Calculated properties

Q: What does DFT (PBEsol) give for hexagonal BaMgOPo (space group P6_3mc)?
A: The electron band mass is 0.17 m₀.

Q: What does DFT (r2SCAN) give for monoclinic Ag2Al2STeSe2 (space group C2)?
A: The min. Ag–1NN distance is 2.547 Å and the longest Ag–neighbour distance in the first coordination sphere is 2.786 Å.

Task: estimate the Hartree-Fock result for PbSn3TeSe3 (space group Amm2) (remark: doubtful: it includes the strain energy of another functional's geometry).
Answer: enthalpy of mixing ΔH_mix from the Cmmm end members PbSn3Te4 and PbSn3Se4 -32.93 meV atom⁻¹

Task: estimate the r2SCAN-L result for Cd3HgSb4As4 (space group R3m) (+4.5% biaxial strain in the (0001) plane).
Answer: cell volume per atom 28.7 Å³ per atom

Task: estimate the DFT (LDA) result for NiFe (space group C2/m).
Answer: DOS near EF (about ±0.4 eV) 1.016 states/eV per atom, spin polarization near the Fermi level -10.04 % and maximum site-projected spin moment 2.385 μ_B
When Fe0.5Ni0.5 (alloy, Fm-3m) is measured, the ordered moment is 2.54 μB (single crystal, for Fe, 300 K, disordered, neutron scattering).

Q: What does PBEsol+SOC give for ReO3-type WO3 (+2.4% isotropic strain within the (111) plane) (remark: without LO-TO splitting)?
A: The maximum zone-center phonon frequency (no LO-TO splitting) is 568 cm⁻¹.

Q: What does rVV10 give for monoclinic PtSiO3 (space group C2/m)?
A: The B0 is 55 GPa.

Task: estimate the vdW-DF3-opt1 result for monoclinic MoP4 (space group C2/m).
Answer: DOS near EF (about ±0.2 eV) 0.344 states/eV per atom